Simulation summary

Cu3Al5 (Pmm2) / DFT-PBE / lattice constant a: 3.793 Å / lattice constant b: 5.604 Å / lattice constant c: 5.435 Å